{"formula": "Br2I2In2Pb", "sg": "C2/m, no. 12", "xc": "PBEsol", "harmonic mean of the directional hole effective masses [mₑ]": 0.492, "VRH shear modulus G [GPa]": 6.91, "Young's modulus (Voigt–Reuss–Hill average) [GPa]": 18.30, "isotropic Poisson ratio (VRH)": 0.324, "longitudinal sound speed in the polycrystalline material [km/s]": 2.197}
{"formula": "CuInMn2S4", "sg": "I-42m, no. 121", "xc": "PBEsol", "harmonic mean of the directional hole effective masses [mₑ]": 2.279, "VRH shear modulus G [GPa]": 20.74, "Young's modulus (Voigt–Reuss–Hill average) [GPa]": 56.43, "largest single-site spin moment (m_max) [μ_B]": 3.832, "isotropic Poisson ratio (VRH)": 0.361}
{"formula": "C3Si2Ti", "sg": "P3m1, no. 156", "xc": "MS1", "remark": "doubtful", "harmonic mean of the directional hole effective masses [mₑ]": 0.823}
{"formula": "Sc4YAl3N8", "sg": "R3m", "xc": "r²SCAN+D3(BJ)", "harmonic mean of the directional hole effective masses [mₑ]": 0.445}
{"formula": "AgLiSe6Ta2", "sg": "R3, no. 146", "xc": "LDA", "harmonic mean of the directional hole effective masses [mₑ]": 0.395}
{"formula": "half-Heusler GeIrNb", "sg": "F-43m, no. 216", "xc": "optB88-vdW", "remark": "doubtful", "harmonic mean of the directional hole effective masses [mₑ]": 0.381}
{"formula": "Au2O5Sc2Se2Sr3", "sg": "I4/mmm, no. 139", "xc": "r²SCAN+D3(BJ)", "harmonic mean of the directional hole effective masses [mₑ]": 0.792}
{"formula": "ZnGa4P4S", "sg": "R3m", "xc": "PBEsol", "harmonic mean of the directional hole effective masses [mₑ]": 0.252, "VRH shear modulus G [GPa]": 49.01, "Young's modulus (Voigt–Reuss–Hill average) [GPa]": 122.9, "stiffness matrix element C11 [GPa]": 158.3, "stiffness matrix element C12 [GPa]": 50.34}
{"formula": "Mn2S6Sn", "sg": "P-3m1, no. 164", "xc": "r²SCAN+rVV10", "remark": "doubtful: the gap is so narrow that the bands may be inverted", "harmonic mean of the directional hole effective masses [mₑ]": 1.065}
{"formula": "AsCd2N3Si2", "sg": "C2, no. 5", "xc": "LDA", "remark": "doubtful: the gap is so narrow that the bands may be inverted", "harmonic mean of the directional hole effective masses [mₑ]": 0.701}
{"formula": "Pb3S2Se2Sn", "sg": "C2/m, no. 12", "xc": "r²SCAN", "remark": "doubtful", "harmonic mean of the directional hole effective masses [mₑ]": 0.110}
{"formula": "Cd2Pb2S3Se", "sg": "R-3m, no. 166", "xc": "TASK", "harmonic mean of the directional hole effective masses [mₑ]": 0.533}
{"formula": "O4Sr3Zn", "sg": "Cmmm, no. 65", "xc": "LDA", "remark": "doubtful", "harmonic mean of the directional hole effective masses [mₑ]": 1.090}
{"formula": "F6SrTe", "sg": "C2/m, no. 12", "xc": "rev-vdW-DF2", "remark": "doubtful", "harmonic mean of the directional hole effective masses [mₑ]": 1.319}
{"formula": "AlCsSSe", "sg": "Ama2, no. 40", "xc": "rev-vdW-DF2", "harmonic mean of the directional hole effective masses [mₑ]": 2.959, "energy relative to the composition-weighted average of CsAlS2 and CsAlSe2 in their Ama2 forms [meV per atom]": -8.653}
{"formula": "I6In2RbSc", "sg": "R3, no. 146", "xc": "r²SCAN", "harmonic mean of the directional hole effective masses [mₑ]": 0.873}
{"formula": "Cd5SSe4", "sg": "I-4m2, no. 119", "xc": "LDA", "harmonic mean of the directional hole effective masses [mₑ]": 0.125}
{"formula": "Ag2Cl6NaTl", "sg": "R3, no. 146", "xc": "r²SCAN+SOC", "remark": "doubtful", "harmonic mean of the directional hole effective masses [mₑ]": 2.202}
{"formula": "Ca3F3N", "sg": "P2_1/m, no. 11", "xc": "PBEsol", "remark": "doubtful", "harmonic mean of the directional hole effective masses [mₑ]": 1.661}
{"formula": "Ba4CaSe5", "sg": "I4/mmm", "xc": "LMBJ", "harmonic mean of the directional hole effective masses [mₑ]": 0.688}
{"formula": "O4ScTa", "sg": "I4_1md, no. 109", "xc": "r²SCAN", "harmonic mean of the directional hole effective masses [mₑ]": 2.139}
{"formula": "Mg5S4Te", "sg": "R3m, no. 160", "xc": "r²SCAN", "harmonic mean of the directional hole effective masses [mₑ]": 0.481}
{"formula": "HfS6Sn2", "sg": "R-3, no. 148", "xc": "r²SCAN+D3(BJ)", "harmonic mean of the directional hole effective masses [mₑ]": 0.716}
{"formula": "OS2Y2", "sg": "Ibam, no. 72", "xc": "mBEEF", "harmonic mean of the directional hole effective masses [mₑ]": 0.546}